1. adsorbed CCHCHCHCCHCHC on Rh(111) with preadsorbed N at 4.0 atoms/nm², cell cross-section 1.01 nm^2: rev-vdW-DF2 (remark: this method missed its lab check on clean surfaces; the layer rearranges into a higher form than its reference, and a lower one may exist) E_f (vs. CH4(g), H2(g)) 8.40 eV, change in E_ads with respect to the pristine surface (positive = less strongly bound) 1.00 eV
2. Ir(211) with adsorbed OSiO: r2SCAN+rVV10//rev-vdW-DF2 (remark: the same calculation in rev-vdW-DF2 missed its lab check) formation energy relative to H2O(g), SiH4(g) and H2(g) -3.07 eV
3. Co/Si-terminated CoSi2(110) with adsorbed OH: RPBE//rev-vdW-DF2 (remark: the same calculation in rev-vdW-DF2 missed its lab check) E_f (vs. H2O(g), H2(g)) -0.60 eV
4. near-interfacial O_i defect in a SiO2/Si3N4 stack, 2.9 Å into the amorphous Si3N4 from interface 1, bonded to 2 Si at charge +1, bonded to 2 Si at charge -2, Fermi level at the VBM of amorphous Si3N4, against O2 molecules: DFT-HSE06 (remark: one site in one model; includes a wider rearrangement of the stack; not converged with the cell's size; not checked against measurements) defect formation energy E_f for q = -1 -0.12 eV
5. F-for-O substitution in amorphous In-Ga oxide with 1 In to every 1 Ga, O site, pre-defect bonds 1.84/1.84 Å to Ga and 2.18 Å to In, E_F = E_C, vs. ½F2 and ½O2: DFT-HSE06 (remark: a learned potential made the glass; not checked against measurements; one site in one model) E^f (q = +1) -0.30 eV, E^f (q = -1) 1.00 eV
6. O_i in a-In-Ga-O (In:Ga = 2:1), at a site where it rests at charge 0 as a peroxide ion, with O bonded to Ga at 1.96 Å, Ga at 2.23 Å, and O bonded to Ga at 1.96 Å, In at 2.28 Å, Fermi level at the conduction band minimum, against ½O2: HISS (remark: a learned potential made the glass; not checked against measurements, and a related check on crystals missed; one site in one model) E^f (q = 0) 1.27 eV, E^f (q = -2) -1.26 eV
7. SiH adsorbed on Mo(110) precovered with 7.1 SiCl per nm², 1.12 nm² cell: RPBE//rev-vdW-DF2 (remark: the same calculation in rev-vdW-DF2 missed its lab check on clean surfaces) E_f (vs. SiH4(g), H2(g)) -0.23 eV, change in E_ads with respect to the pristine surface (positive = less strongly bound) 0.97 eV
8. peroxide-type STH defect (q = +2) in a-InGaZnO (In/Ga/Zn = 2/3/1), on atoms within a few Å of an O site at the top of the valence band, originally bonded to Ga at 1.86 Å, Zn at 1.88 Å, In at 2.06 Å, Fermi level at the conduction band minimum, against the perfect film: HISS (remark: a learned potential made the glass; not checked against measurements, and a related check on crystals missed; one site in one model; includes a lasting rearrangement of the glass) E^f (q = +2) 4.73 eV